Calculations on the surface reaction cyclo[C(CHCH3)CHCHCHCH]* → CH3CHC(CH)CHCHCH* on a CoSi2(111) surface terminated by Si with rev-vdW-DF2 (remark: not checked against measurements) yield a reaction energy (each species adsorbed separately) of 0.14 eV.
With r²SCAN+rVV10//rev-vdW-DF2, we obtain for the RhCl(CO)2* + O* → RhCl(CO)* + CO2* step on the (211) surface of Rh (remark: this method puts whole depositions too far uphill; the slab's lower magnetic state isn't used) a reaction energy (each species adsorbed separately) of -0.09 eV.
Calculations on the reaction Mo(NtBu)2(NMe2)2 → Mo(NtBu)(NMe2)2* + NtBu* (Mo(NtBu)2(NMe2)2 = bis(tert-butylimido)bis(dimethylamido)molybdenum) at a full inhibitor layer of acetic acid (bound by AcOH → C2H3O* + O* + ½ H2; 3.9 per nm²) on bare Mo(110) surface (simulation cell cross-section 1.54 nm²) with rev-vdW-DF2//r²SCAN+rVV10 (remark: not checked against measurements; the inhibitors move aside, over an unknown barrier) yield a reaction energy (from the separated reactants to the adsorbed products) of -0.45 eV.
With optB88-vdW//r²SCAN+rVV10, we obtain for the reaction O-H* + HfCp(NMe2)3 → O-Hf(C5H5)(NMe2)2* + HNMe2 (HfCp(NMe2)3 = (cyclopentadienyl)tris(dimethylamido)hafnium) at a full inhibitor layer of methanesulfonic acid (bound by MeSO3H + OH* → CH3SO3* + H2O; 3.4 per nm²), less one molecule per cell, on amorphous SiO2 with 4.1 OH per nm² (1.45 nm² cell) (remark: not checked against measurements; one patch of a glass that a learned potential made; the slab has a lower form) a reaction energy (from the separated reactants to the separated products) of -0.80 eV.
With r²SCAN+rVV10//rev-vdW-DF2, we obtain for the reaction Ru(EtCp)2* → Ru(cyclo[C(CHCH3)CHCHCHCH])(EtCp)* + H* on Ru/Si-terminated CsCl-type RuSi(110) (remark: this method puts whole depositions too far uphill) a reaction energy (each species adsorbed separately) of 0.27 eV.
With optB88-vdW//rev-vdW-DF2, we obtain for CHNH* dissociation to HCN* + H* over ε-TaN(10-11) with N termination (remark: not checked against measurements) a reaction energy (each species adsorbed separately) of -0.46 eV.
Calculations on CH3CHCH(a) → CH3CCH(a) + H(a) on RhAl(110)-Al/Rh with optB88-vdW//rev-vdW-DF2 (remark: not checked against measurements) yield a reaction energy (each species adsorbed separately) of -0.38 eV.
Calculations on the reaction Si(CH3)(N(C(CH3)(NCH3))(CH3))* → Me-amd* + SiCH3* on Ru(0001) (Me-amd: N,N'-dimethylacetamidinate) with optB88-vdW//rev-vdW-DF2 (remark: not checked against measurements) yield a reaction energy (each species adsorbed separately) of -0.22 eV.
Calculations on the reaction SiHSiH3(g) + H* → SiH2(SiH3)* (insertion in a surface bond) at a surface Ge atom next to Ge on H-terminated Si(001)-(2×1) (periodic surface cell, 2.36 nm²) with ωB97M-V//r²SCAN+rVV10 (remark: not checked against measurements; a structure isn't fully relaxed) yield a reaction energy (from the separated reactants to the product) of -2.93 eV.
With r²SCAN+rVV10//rev-vdW-DF2, we obtain for CCN_ads → C2_ads + N_ads on aluminum-terminated Al3Ta(110) (remark: not checked against measurements) a reaction energy (each species adsorbed separately) of 0.44 eV.
With r²SCAN+rVV10//rev-vdW-DF2, we obtain for loss of one H atom from adsorbed CH2CH to the surface, forming CH2C* and H*, on Si-terminated TiSi2 (C54) (111) (remark: not checked against measurements) a reaction energy (each species adsorbed separately) of 0.40 eV.
With optB88-vdW//r²SCAN+rVV10, we obtain for the reaction MoF6 → MoF6* (between the inhibitors) at a full inhibitor layer of ethanol (bound by EtOH → C2H5O* + ½ H2; 6.7 per nm²) on bare TiN(100) (1.78 nm² cell) (remark: not checked against measurements) a reaction energy (from the separated reactants to the adsorbed products) of -1.82 eV.
With HSE06-D3(BJ)//r²SCAN+rVV10, we obtain for the etch step F2(g) → F (on a further H) + F (on a further Si), with the surface's Si-H parted, which frees HF (the first reaction of F2 near the Si-Si back bond of (*Si)3SiF) on Si(111) terminated with one H per outermost Si atom (1.15 nm^2 surface supercell) (remark: not checked against measurements) a reaction energy (from the separated reactants to the product) of -6.75 eV.
Calculations on the elementary step HCl(ads) → Cl(ads) + H(ads) on the Si-terminated (011) surface of MnP-type RhSi (axes b < a < c) with optB88-vdW//rev-vdW-DF2 (remark: not checked against measurements) yield a reaction energy (each species adsorbed separately) of -1.38 eV.
With rev-vdW-DF2, we obtain for SiCl2F_ads → SiCl2_ads + F_ads on silicon-terminated TaSi2(10-12) (remark: not checked against measurements) a reaction energy (each species adsorbed separately) of 0.26 eV.
Calculations on the reaction Mo(C6H6)2 → C12H11Mo* + H* (by C-H scission) at a full inhibitor layer of aniline (bound by aniline → C6H6N* + ½ H2; 2.0 per nm²), less one molecule per cell, on bare W(110) surface (simulation cell cross-section 1.48 nm²) with rev-vdW-DF2//r²SCAN+rVV10 (remark: not checked against measurements; a structure isn't fully relaxed) yield a reaction energy (from the separated reactants to the adsorbed products) of -4.35 eV.
Calculations on the reaction CH3CH(CH3)CH(CH3)CH3* → CH3CH(CH3)C(CH3)CH3* + H* on Al-terminated RuAl(100) with rev-vdW-DF2 (remark: not checked against measurements) yield a reaction energy (each species adsorbed separately) of 0.32 eV.
With rev-vdW-DF2, we obtain for CHCHO* dissociation to C2H2* + O* at the (211) surface of iridium (remark: not checked against measurements) a reaction energy (each species adsorbed separately) of -0.66 eV.